Iron at an interstitial site (Fe_{i}) in elemental silicon (Si) (charge 0, spin 1, about Td symmetry, nucleus: Fe with 10 Si at 2.39 to 2.74 Å, part of the defect and with the most spin) was studied in r2SCAN on HSE06 geometries, where its net spin within the atom's Voronoi cell equals 2.107 electrons.